Computed values

| formula | case | method | remark | binding energy (positive if bound) relative to 2 separate atoms of interstitial F 8.4 Å into the Si0.5Ge0.5 (Fermi level at the VBM of Si0.5Ge0.5) [eV] | binding energy (positive if bound) relative to 2 separate atoms of interstitial F 8.4 Å into the Si0.5Ge0.5 (Fermi level at mid-gap of Si0.5Ge0.5) [eV] | binding energy (positive if bound) relative to 2 separate atoms of interstitial F 8.4 Å into the Si0.5Ge0.5 (Fermi level at the CBM of Si0.5Ge0.5) [eV] |
|---|---|---|---|---|---|---|
| O vacancy with added 2 F near the interface of SiO2 on Si0.5Ge0.5(001) strained to Si | 0.3 Å from interface 1 on the Si0.5Ge0.5 side | HSE06 | one site in one model; not checked against measurements | 3.82 | 4.52 | 3.78 |